Compound; Space group; Functional; S-wave velocity of the polycrystalline material [km s⁻¹]; Debye temperature from elastic constants [K]
FeCoPt4Ni4; P4mm; PBEsol; 2.651; 380.4
Ti2Pt6CuAg3; Cm, monoclinic; PET-OMAD-S (machine-learned potential); 2.185; 296.1
Hg2SeS; Cm, monoclinic; MACE-MPA-0 (machine-learned potential); 1.320; 144.0
Mo12SnPb3; Fm-3, cubic; PET-OMat-S (machine-learned potential); 2.764; 356.7
Mn2Rh3Ge; P-3m1, trigonal; r²SCAN; 3.124; 432.7
AgCdGaTeSe2; Cc; PET-OMat-S (machine-learned potential); 1.670; 181.4
Mn5FeCo4; P4/mmm, tetragonal; PBEsol; 3.619; 540.4
Ca5MgS6; C2/m, monoclinic; PBEsol; 3.964; 469.7
Ba3SrCa2Pd3Ag3; C2, monoclinic; r²SCAN; 1.647; 176.7
Ti6TlSnC2; Fm-3m, cubic; LDA; 3.369; 459.8
SrMnNiGe2; I-4m2, tetragonal; PBEsol; 2.598; 328.8
Ni4Au2Cu2Ag; Cm; MACE-MPA-0 (machine-learned potential); 2.033; 285.4
W2Au10ZnPd3; Amm2, orthorhombic; MACE-MPA-0 (machine-learned potential); 1.466; 191.4
Lu3ScC3; Cc; PET-OMat-S (machine-learned potential); 2.003; 268.4
Zr6O3N; R3, rhombohedral; MACE-MPA-0 (machine-learned potential); 3.512; 476.1
Cd4SeSTe2; Pm, monoclinic; MACE-MPA-0 (machine-learned potential); 1.586; 166.4
Ga3AlPN2As; Pm, monoclinic; r²SCAN; 3.769; 498.2
Ta3Nb3Mo2; R-3m; PET-OMat-S (machine-learned potential); 1.685; 219.1
ZrNb2V3Ir2; C2; PET-MAD-S 1.6 (machine-learned potential); 2.805; 371.6
Pd4MgAl3; Im-3m, cubic; PET-OMAD-S (machine-learned potential); 2.550; 350.9
Rb2TeSeS4; P1, triclinic; r²SCAN; 1.435; 151.1
Ba4Ru4As3PF4; I4mm, tetragonal; PET-MAD-S 1.6 (machine-learned potential); 2.402; 291.3
FeCo4Ni4; I4/mmm, tetragonal; PBEsol; 3.447; 523.4
Mn2ZnAl; P4/mmm, tetragonal; r²SCAN; 3.280; 452.4
FeCuPd8Pt; Cm, monoclinic; EAM (force field); 2.117; 293.1
Ba3MgCd3Au4; Cm, monoclinic; SevenNet-0 (machine-learned potential); 1.151; 126.7
MnAg4Au4Cu2; Cm, monoclinic; MACE-MPA-0 (machine-learned potential); 1.513; 198.6
BaSrAl2Nb2O10; C2; SevenNet-0 (machine-learned potential); 3.257; 447.6
La3YNi4O10; Pm, monoclinic; PET-MAD-S 1.6 (machine-learned potential); 2.883; 412.0
SrPb5Te6; P-31m, trigonal; N12; 1.576; 159.9
MgCdTeSe; Cc, monoclinic; r²SCAN; 1.803; 192.4
Ag2In2GeO6; C2/m, monoclinic; PBEsol; 2.173; 298.0